First-principles data

With HSE06-D3(BJ)//r²SCAN+rVV10, we obtain for the reaction O-H* + RuO4 → O-RuO3(OH)* at a full inhibitor layer of benzotriazole (bound by benzotriazole + OH* → C6H4N3* + H2O; 2.1 per nm²) on OH-terminated amorphous SiO₂ (4.1 OH nm⁻²) (slab cell with a surface area of 1.45 nm²) (remark: not checked against measurements; its electronic state is in doubt; one patch of a glass that a learned potential made; the slab has a lower form) a transition-state energy relative to the separated reactants of 1.11 eV, a ΔE‡ (from the adsorbed state) of 1.80 eV, a ΔE_TS, inhibited minus uninhibited surface, each at its best site of 0.30 eV and an E(adsorbed products) − E(separated reactants) of 0.89 eV. Calculations on the reaction Ru(EtCp)2 → C14H17Ru* + H* (by C-H scission, on the surface's metal atoms; Ru(EtCp)2 = bis(ethylcyclopentadienyl)ruthenium) at a full inhibitor layer of butylamine (bound by BuNH2 → C4H10N* + ½ H2; 5.6 per nm²) on pristine TiN(100) (slab cell with a surface area of 1.78 nm²) with optB88-vdW//r²SCAN+rVV10 (remark: not checked against measurements; a higher saddle may lie on the way; from a constrained structure, not a true saddle; other bonds change too) yield a transition-state energy relative to the separated reactants of 2.35 eV and a ΔE_TS, inhibited minus uninhibited surface, each at its best site of 2.14 eV.